First-principles data

| Compound | Functional | Formation energy [eV/atom] |
|---|---|---|
| cubic Laves phase Pt2Ho | RPBE | -1.09 |